Computed values

amorphous SiO2 with 4.1 OH per nm², Si atom (in C6H14NSi; bonded to N and 2 C, and to O of the surface) of the adsorbed product of the step O-H* + SiMe3(NC4H8) → O-SiMe2(NC4H8)* + CH4, coverage 0.69 per nm² by r2SCAN ΔSCF on r2SCAN+rVV10 geometries (remark: not checked against measurements; one small patch, and a learned potential made the glass; the surface is metastable, as it has a lower form; the product may have lower forms) → core-level Si 2p3/2 binding-energy shift (relative to Si bonded to N and 3 C in gaseous SiMe3(NC4H8)) 1.32 eV, initial-state part of the Si 2p3/2 shift (relative to Si bonded to N and 3 C in gaseous SiMe3(NC4H8)) 1.77 eV, final-state (screening) part of the Si 2p3/2 shift (relative to Si bonded to N and 3 C in gaseous SiMe3(NC4H8)) -0.45 eV
amorphous InGaZnO4 cooled from the melt at 270 K/ps, Zn atom (bonded to 4 O at 1.89 to 2.11 Å), quenched structure 7, no defects by r2SCAN with semicore states (remark: such values missed their lab check; a learned potential made the glass; the sign means little, as η is near 1) → ⁶⁷Zn NMR quadrupolar coupling parameter C_Q -27.1 MHz